compound, symmetry, functional, result
Pd2AlIn3, Pn-3m, DFT (r2SCAN), density 7.774 g/cm³; mean distance to the nearest neighbour 2.726 Å; lattice constant a 6.296 Å; mean distance from Al to its 4 nearest neighbours 2.726 Å; mean distance from In to its 4 nearest neighbours 2.726 Å
InAl3P2Sb2, Cm, hybrid DFT (HSE06), density 4.025 g/cm³; mean distance to the nearest neighbour 2.477 Å; lattice constant a 15.34 Å; lattice constant b 4.193 Å; lattice constant c 7.221 Å; β of the conventional cell 117.1 °
Ga4Se2Te3S, P1, DFT (r2SCAN), density 4.972 g/cm³; mean distance to the nearest neighbour 2.433 Å; lattice constant a 6.905 Å; lattice constant b 7.054 Å; lattice constant c 7.128 Å; mean distance from Te to its 3 nearest neighbours 2.651 Å
rhombohedral Mg2Zn3Se2Te3, R3m, DFT (r2SCAN), density 4.669 g/cm³; mean distance to the nearest neighbour 2.570 Å; lattice constant a 4.283 Å; mean distance from the Mg site to its 4 nearest neighbours 2.692 Å
tetragonal Cd2HgS3, P-4m2, DFT (r2SCAN), density 5.639 g/cm³; mean distance to the nearest neighbour 2.548 Å; lattice constant a 4.173 Å; lattice constant c 17.64 Å; mean distance from the S site to its 4 nearest neighbours 2.552 Å
W4Si3C, Fmm2, DFT (r2SCAN), density 12.48 g/cm³; mean distance to the nearest neighbour 2.371 Å; lattice constant a 6.152 Å; lattice constant b 6.653 Å; lattice constant c 10.81 Å; mean distance from C to its 6 nearest neighbours 2.361 Å
rhombohedral K2CdSnBr6, R3, DFT-PBEsol, density 3.904 g/cm³; mean distance to the nearest neighbour 2.875 Å; lattice constant a 7.764 Å; lattice constant c 19.28 Å; mean distance from the K site to its 6 nearest neighbours 3.331 Å
orthorhombic Na2AgBr3, Immm, DFT (r2SCAN), density 4.267 g/cm³; mean distance to the nearest neighbour 2.924 Å; lattice constant a 4.181 Å; lattice constant b 5.887 Å; lattice constant c 12.45 Å; mean distance from the Br site to its 6 nearest neighbours 2.945 Å
orthorhombic ZnGaNO, Pmc2_1, DFT (r2SCAN), density 5.849 g/cm³; mean distance to the nearest neighbour 1.922 Å; lattice constant a 3.209 Å; lattice constant b 5.606 Å; lattice constant c 5.212 Å; mean distance from the Ga site to its 4 nearest neighbours 1.912 Å
Na2TiCrS4, P2/m, DFT (r2SCAN), density 3.107 g/cm³; mean distance to the nearest neighbour 2.554 Å; lattice constant a 6.274 Å; lattice constant b 3.599 Å; lattice constant c 6.813 Å; β of the conventional cell 107.8 °
tetragonal Sr2Cu2MgO2S2, I4/mmm, DFT (r2SCAN), density 4.990 g/cm³; mean distance to the nearest neighbour 2.311 Å; lattice constant a 4.000 Å; lattice constant c 17.58 Å; mean distance from the Mg site to its 4 nearest neighbours 2.000 Å
trigonal TaNi2As2, P-3m1, DFT (r2SCAN), density 9.871 g/cm³; mean distance to the nearest neighbour 2.360 Å; lattice constant a 3.915 Å; lattice constant c 5.679 Å; mean distance from the Ta site to its 12 nearest neighbours 2.783 Å
triclinic RbCdIrBrCl5, P1, hybrid DFT (HSE06), density 3.846 g/cm³; mean distance to the nearest neighbour 2.503 Å; lattice constant a 6.559 Å; lattice constant b 6.646 Å; lattice constant c 7.374 Å; mean distance from Cl to its 2 nearest neighbours 2.502 Å
Ti2Al, P63/mmc, DFT (r2SCAN), density 4.128 g/cm³; mean distance to the nearest neighbour 2.669 Å; lattice constant a 4.543 Å; lattice constant c 5.523 Å; mean distance from the Al site to its 11 nearest neighbours 2.834 Å
monoclinic Sr2ZnO2Br2, C2/m, DFT (r2SCAN), density 4.669 g/cm³; mean distance to the nearest neighbour 2.365 Å; lattice constant a 11.49 Å; lattice constant b 4.016 Å; lattice constant c 7.863 Å; β of the conventional cell 122.1 °
tetragonal BaSr2Mg, P4/mmm, DFT-PBEsol, density 3.064 g/cm³; mean distance to the nearest neighbour 3.727 Å; lattice constant a 4.158 Å; lattice constant c 10.56 Å; mean distance from the Mg site to its 8 nearest neighbours 3.583 Å